Simulation summary

orthorhombic lutetium scandate (LuScO3) in Pnma, orthorhombic, (100)-oriented surface, t_film = 8.4 Å by DFT (PBEsol) → ionization potential 5.8 eV
MgZrRuRh in F-43m, (110) surface, 6.7 Å film by HSE06 hybrid DFT → work function 4.3 eV
rhombohedral FrSbO3 in R-3, rhombohedral, P substituting for O (PO), 1 of 18 replaced by DFT (PBEsol) → net spin moment of the cell 1 μB, largest spin moment on one atom 0.565 μB
trigonal WAlN2 in P3m1, trigonal by PET-OMAD-S (machine-learned potential) → volume 11 Å³/atom